hydroxylated α-Al2O3(0001) surface with 15.3 bridging OH groups per nm², Ga atom (bonded to 3 Br, and to O of the surface) of intact adsorbed GaBr3, adsorbed at a surface density of 0.73 × 10¹⁴ per cm²
functional: r2SCAN+rVV10
shortest Ga–Br bond length: 2.32 Å
distance from Ga to its farthest bonded Br neighbor: 2.34 Å
d(Ga–O_surf): 1.92 Å
height above the topmost non-hydrogen atom of the adsorbate-free surface: 2.2 Å